DFT results

1. clean Ru(0001) surface, band of the skeletal bend at C bonded to O, Ru and W (mixed with the skeletal bend at W bonded to four C and four Ru; the lower in wavenumber of 2 such; one mode per cell) at the reacting site after the step W(CO)5* → W(CO)4* + CO* (earlier: W(CO)6 dissociates at its bond to CO), cell covering 1.0 square nanometres: r2SCAN+rVV10 (remark: such values missed their lab check in r2SCAN+rVV10; the product may have lower forms) ν̃_harm 350 1/cm
2. clean Mo(110) surface, band of the wag of CH2 bonded to C and three Mo (one mode per cell) at the reacting site before the step Et* → CH2=CH2* + H* (earlier: Et is adsorbed alone), cell covering 1.1 square nanometres: PBEsol (remark: such values missed their lab check in r2SCAN+rVV10) ν̃_harm 1133 1/cm
3. amorphous SiO2 surface with 4.1 OH groups per nm², band of the Si-O stretch of OH bonded to Si (the higher in wavenumber of 2 such; one mode per cell) at the reacting site before the step O-H* + O-HfI3* → (O)2HfI2* + HI (earlier: HfI4 binds at O-H and loses I as HI), cell covering 1.5 square nanometres: PBEsol (remark: such values missed their lab check in r2SCAN+rVV10; one small patch, and a learned potential made the glass) ν̃_harm 1035 1/cm
4. clean Ir(111) surface, band of the skeletal bend at N bonded to two C and two Ir (mixed with the skeletal bend at Ir bonded to 9 Ir and N; the 3rd highest in wavenumber of 3 such; one mode per cell) at the reacting site after the step Hf(NMe2)4 → Hf(NMe2)3* + NMe2*, cell covering 1.0 square nanometres: rev-vdW-DF2 (remark: such values missed their lab check in r2SCAN+rVV10; the product may have lower forms) ν̃_harm 322 1/cm
5. β-Si3N4(0001) functionalized with NH2 at 6.0/nm² and NH at 6.0/nm², band of the antisymmetric C-H stretch of CH3 bonded to N (the higher in wavenumber of 2 such; one mode per cell) at the reacting site before the step N-Hf(NH2)(NEtMe)2* + NH3 → N-Hf(NH2)2(NEtMe)* + HNEtMe (earlier: Hf(NEtMe)4 binds at N-H and loses NEtMe as HNEtMe, then NH3 replaces the grafted group's NEtMe with NH2, releasing HNEtMe), cell covering 1.5 square nanometres: rev-vdW-DF2 (remark: such values missed their lab check in r2SCAN+rVV10) ν̃_harm 2988 1/cm
6. hydroxylated (-111)-oriented monoclinic HfO2 surface with 2.3 × 10¹⁴ terminal and 2.3 × 10¹⁴ bridging OH per cm², band of the O-H stretch of OH bonded to two Hf (one mode per cell) at the reacting site after the step O-H* + O-MoO2Cl* → (O)2MoO2* + HCl (earlier: MoO2Cl2 binds at O-H and loses Cl as HCl), cell covering 1.3 square nanometres: PBEsol (remark: such values missed their lab check in r2SCAN+rVV10; other bonds also changed, which the equation doesn't show; the product may have lower forms) ν̃_harm 3733 1/cm
7. otherwise H-covered Si(111), band of the Si-Si stretch of SiH3 bonded to Si (mixed with the Si-Si stretch of SiH2 bonded to two Si; motion of the slab's own bonds; one mode per cell) at the reacting site after the step Si2H6(g) → Si2H5* + H* (at two neighbouring top atoms (bare Si and bare Si)), 1.2 nm² cell: r2SCAN+rVV10 (remark: the product may have lower forms; less sure, as it couples to atoms that were held) ν̃_harm 395 1/cm
8. amorphous InGaZnO4 surface with 6.9 OH groups per nm², band of the Zr-Cl stretch of Cl bonded to Zr (one mode per cell) at the reacting site before the step O-ZrCl3* + H2O → O-ZrCl2(OH)* + HCl (earlier: ZrCl4 binds at O-H and loses Cl as HCl), cell covering 1.2 square nanometres: rev-vdW-DF2 (remark: such values missed their lab check in r2SCAN+rVV10; one small patch, and a learned potential made the glass; other bonds also changed, which the equation doesn't show) ν̃_harm 402 1/cm